crystal	space group	functional	result
Ca2MgRh4Ga3	P-4m2	DFT (r2SCAN)	modulus of the magnesium nuclear quadrupole coupling e²Qq/h 1.76 MHz; max. NQR freq. (Mg) 0.528 MHz
tetragonal titanium niobium chromium antimonide (Ti₈Nb₂CrSb₅)	I422, tetragonal	DFT (r2SCAN)	modulus of the niobium nuclear quadrupole coupling e²Qq/h 34.3 MHz; max. NQR freq. (Nb) 5.68 MHz; principal component of the electric field gradient at the chromium site 2.17 ×10²¹ V/m²; Cr-site field-gradient asymmetry parameter 0.00; modulus of the chromium nuclear quadrupole coupling e²Qq/h 7.88 MHz; max. NQR freq. (Cr) 3.94 MHz
tetragonal V₃Mo₂Pd intermetallic	P4/mmm, tetragonal	DFT (r2SCAN)	modulus of the palladium nuclear quadrupole coupling e²Qq/h 67.0 MHz; max. NQR freq. (Pd) 20.1 MHz
tetragonal barium indium iodide (Ba₅InI₄)	I4/m, tetragonal	r2SCAN+rVV10	modulus of the iodine nuclear quadrupole coupling e²Qq/h 46.8 MHz; max. NQR freq. (I) 12.7 MHz
rhombohedral BaPt₂Cu intermetallic	R3̄m, rhombohedral	DFT (r2SCAN)	modulus of the copper nuclear quadrupole coupling e²Qq/h 25.1 MHz; max. NQR freq. (Cu) 12.6 MHz
Cu5ZnGa2	I4/mmm	DFT (r2SCAN)	modulus of the gallium nuclear quadrupole coupling e²Qq/h 6.24 MHz; max. NQR freq. (Ga) 3.12 MHz
orthorhombic strontium copper plutonium sulfide (SrCuPuS₃)	Cmcm, orthorhombic	DFT (r2SCAN)	modulus of the copper nuclear quadrupole coupling e²Qq/h 7.35 MHz; max. NQR freq. (Cu) 3.97 MHz
HfZr2NiRh2In3	Amm2	DFT (r2SCAN)	modulus of the zirconium nuclear quadrupole coupling e²Qq/h 19.3 MHz; max. NQR freq. (Zr) 5.75 MHz; principal component of the electric field gradient at the nickel site 3.36 ×10²¹ V/m²; Ni-site field-gradient asymmetry parameter 0.14; modulus of the nickel nuclear quadrupole coupling e²Qq/h 13.2 MHz; max. NQR freq. (Ni) 6.60 MHz
hexagonal Sc₃Ni₂CuAl₃ intermetallic	P6̄2m, hexagonal	DFT (r2SCAN)	modulus of the nickel nuclear quadrupole coupling e²Qq/h 28.7 MHz; max. NQR freq. (Ni) 14.3 MHz; principal component of the electric field gradient at the copper site 4.02 ×10²¹ V/m²; Cu-site field-gradient asymmetry parameter 0.00; modulus of the copper nuclear quadrupole coupling e²Qq/h 21.4 MHz; max. NQR freq. (Cu) 10.7 MHz
rhombohedral CaLa₂Sc intermetallic	R3̄m, rhombohedral	DFT (r2SCAN)	modulus of the lanthanum nuclear quadrupole coupling e²Qq/h 36.2 MHz; max. NQR freq. (La) 7.76 MHz; principal component of the electric field gradient at the scandium site 1.21 ×10²¹ V/m²; Sc-site field-gradient asymmetry parameter 0.00; modulus of the scandium nuclear quadrupole coupling e²Qq/h 6.42 MHz; max. NQR freq. (Sc) 1.38 MHz
CsRbAg2HfSe4	P2	r2SCAN+rVV10	modulus of the rubidium nuclear quadrupole coupling e²Qq/h 7.71 MHz; max. NQR freq. (Rb) 4.16 MHz; principal component of the electric field gradient at the hafnium site -2.12 ×10²¹ V/m²; Hf-site field-gradient asymmetry parameter 0.09; modulus of the hafnium nuclear quadrupole coupling e²Qq/h 173 MHz; max. NQR freq. (Hf) 37.0 MHz
orthorhombic lanthanum hafnium vanadium nitride (La₂HfVN₅)	Cmc2₁, orthorhombic	DFT (r2SCAN)	modulus of the vanadium nuclear quadrupole coupling e²Qq/h 6.04 MHz; max. NQR freq. (V) 1.22 MHz
Mg2CrGa3	Cmcm	DFT (r2SCAN)	modulus of the chromium nuclear quadrupole coupling e²Qq/h 3.63 MHz; max. NQR freq. (Cr) 1.83 MHz
rhombohedral copper nickel sulfide (CuNi₆S₈)	R3̄, rhombohedral	DFT (r2SCAN)	modulus of the nickel nuclear quadrupole coupling e²Qq/h 20.9 MHz; max. NQR freq. (Ni) 10.6 MHz
tetragonal rubidium potassium ytterbium phosphide (RbKYb₂P₂)	P4mm, tetragonal	r2SCAN+rVV10	modulus of the potassium nuclear quadrupole coupling e²Qq/h 1.80 MHz; max. NQR freq. (K) 0.902 MHz
BiScMoO6	P-31c	DFT (r2SCAN)	modulus of the scandium nuclear quadrupole coupling e²Qq/h 7.76 MHz; max. NQR freq. (Sc) 1.66 MHz; principal component of the electric field gradient at the molybdenum site 2.17 ×10²¹ V/m²; Mo-site field-gradient asymmetry parameter 0.00; modulus of the molybdenum nuclear quadrupole coupling e²Qq/h 1.15 MHz; max. NQR freq. (Mo) 0.346 MHz
monoclinic KBiP₂S₇	P2₁/c, monoclinic	r2SCAN+rVV10	modulus of the bismuth nuclear quadrupole coupling e²Qq/h 106 MHz; max. NQR freq. (Bi) 17.1 MHz
tetragonal Sr₂Mg intermetallic	I4/mmm, tetragonal	DFT (r2SCAN)	modulus of the magnesium nuclear quadrupole coupling e²Qq/h 0.879 MHz; max. NQR freq. (Mg) 0.264 MHz
monoclinic calcium manganese scandium oxide (Ca₂MnScO₆)	P2₁/c, monoclinic	r2SCAN+U	modulus of the manganese nuclear quadrupole coupling e²Qq/h 7.18 MHz; max. NQR freq. (Mn) 2.09 MHz; principal component of the electric field gradient at the scandium site -0.57 ×10²¹ V/m²; Sc-site field-gradient asymmetry parameter 0.92; modulus of the scandium nuclear quadrupole coupling e²Qq/h 3.01 MHz; max. NQR freq. (Sc) 0.587 MHz
NiZn4	I4/m	DFT (r2SCAN)	modulus of the zinc nuclear quadrupole coupling e²Qq/h 8.00 MHz; max. NQR freq. (Zn) 2.14 MHz
monoclinic Tl₂CeI₄Br₂	C2/m, monoclinic	r2SCAN+rVV10	modulus of the iodine nuclear quadrupole coupling e²Qq/h 128 MHz; max. NQR freq. (I) 38.0 MHz; principal component of the electric field gradient at the bromine site 3.93 ×10²¹ V/m²; Br-site field-gradient asymmetry parameter 0.37; modulus of the bromine nuclear quadrupole coupling e²Qq/h 29.3 MHz; max. NQR freq. (Br) 15.0 MHz
rhombohedral KGdTeSe	R3m, rhombohedral	r2SCAN+rVV10	modulus of the gadolinium nuclear quadrupole coupling e²Qq/h 65.9 MHz; max. NQR freq. (Gd) 33.0 MHz; principal component of the electric field gradient at the tellurium site 1.85 ×10²¹ V/m²; Te-site field-gradient asymmetry parameter 0.01; principal component of the electric field gradient at the selenium site -1.05 ×10²¹ V/m²; Se-site field-gradient asymmetry parameter 0.03
monoclinic SrHfSi₂O₇	P2₁/c, monoclinic	DFT (r2SCAN)	modulus of the hafnium nuclear quadrupole coupling e²Qq/h 473 MHz; max. NQR freq. (Hf) 101 MHz
orthorhombic BaSrAg₁₀ intermetallic	Pmmm, orthorhombic	DFT (r2SCAN)	modulus of the strontium nuclear quadrupole coupling e²Qq/h 35.4 MHz; max. NQR freq. (Sr) 5.90 MHz
monoclinic HfTi₄Bi intermetallic	C2/m, monoclinic	DFT (r2SCAN)	modulus of the bismuth nuclear quadrupole coupling e²Qq/h 80.0 MHz; max. NQR freq. (Bi) 13.3 MHz
hexagonal KBaHg₆ intermetallic	P6̄m2, hexagonal	DFT (r2SCAN)	modulus of the barium nuclear quadrupole coupling e²Qq/h 7.59 MHz; max. NQR freq. (Ba) 3.79 MHz
trigonal BaBiTeO₆	P312, trigonal	DFT (r2SCAN)	modulus of the bismuth nuclear quadrupole coupling e²Qq/h 160 MHz; max. NQR freq. (Bi) 26.7 MHz; principal component of the electric field gradient at the tellurium site 2.12 ×10²¹ V/m²; Te-site field-gradient asymmetry parameter 0.00; principal component of the electric field gradient at the oxygen site 10.5 ×10²¹ V/m²; O-site field-gradient asymmetry parameter 0.69
tetragonal lanthanum magnesium oxide (La₂MgO₄)	I4/mmm, tetragonal	DFT (r2SCAN)	modulus of the magnesium nuclear quadrupole coupling e²Qq/h 17.0 MHz; max. NQR freq. (Mg) 5.11 MHz
orthorhombic La₂CoPd intermetallic	Amm2, orthorhombic	DFT (r2SCAN)	modulus of the cobalt nuclear quadrupole coupling e²Qq/h 44.8 MHz; max. NQR freq. (Co) 9.57 MHz
tetragonal CuSb₂Xe₄F₂₀	I4̄, tetragonal	r2SCAN+U+rVV10	modulus of the xenon nuclear quadrupole coupling e²Qq/h 702 MHz; max. NQR freq. (Xe) 351 MHz
monoclinic scandium nickel silicide (Sc₂Ni₂Si)	C2/c, monoclinic	DFT (r2SCAN)	modulus of the nickel nuclear quadrupole coupling e²Qq/h 16.8 MHz; max. NQR freq. (Ni) 8.41 MHz; principal component of the electric field gradient at the silicon site -1.66 ×10²¹ V/m²; Si-site field-gradient asymmetry parameter 0.22
orthorhombic MgIn₄Bi intermetallic	Cmcm, orthorhombic	DFT (r2SCAN)	modulus of the bismuth nuclear quadrupole coupling e²Qq/h 162 MHz; max. NQR freq. (Bi) 26.0 MHz